When Nb2O5 (space group Pmm2, No. 25) is calculated with GGA-PBEsol, the hole effective mass (harmonic mean over directions) is 1.923 m_0.
When ErZnPb (space group F-43m, No. 216) is calculated with SevenNet-l3i5 (machine-learned potential) (remark: not the ground state), the formation enthalpy is -0.34 eV per atom.
When Pb3CdS4 (space group R-3m, No. 166) ((0001) in-plane biaxial strain of +3%, no out-of-plane cell relaxation) is calculated with GGA-PBE, the average nearest-neighbor distance ⟨d_NN⟩ is 2.976 Å, the d_min(Pb–first shell) is 3.038 Å and the maximum first-shell Pb–neighbour separation r_max is 3.052 Å.
When Ca2AgPb (space group Amm2, No. 38) is calculated with PET-MAD-S 1.6 (machine-learned potential), the formation enthalpy is -0.49 eV per atom.
We ran rev-vdW-DF2 on TaNbP2 (space group Pmc21) (remark: doubtful: it includes the strain energy of another functional's geometry) and found that its energy relative to the Pmm2 ordering is 0.107 meV/atom.
When ordered Sc0.625Al0.375N (space group P2/m, No. 10) is calculated with GGA-PBE, the E − E(Pm order, 33% unlike pairs) is 6.455 meV/atom.
When CdHgSTe (space group R3m) (-3% biaxial strain in the (0001) plane) is calculated with PET-OMAD-S (machine-learned potential), the strain energy E_s is 12.77 meV/atom and the mean biaxial stress (tension positive) is -2.356 GPa.
When rock salt LiCl (space group Fm-3m, No. 225) (biaxial ε_∥ = +2%, (001) plane) is calculated with CHGNet 0.3.0 (machine-learned potential), the strain energy E_s is 1.836 meV/atom and the mean biaxial stress (tension positive) is 0.684 GPa.